Simulation summary

Q: What does PBEsol give for Ba2RhZnSe6 (space group Fm-3m)?
A: The heat of formation is -0.8 eV atom⁻¹.

Task: estimate the AM05 result for Y$_{3}$SbO$_{6}$ (space group R$\bar{3}$).
Answer: conduction-band effective mass 2.83 m0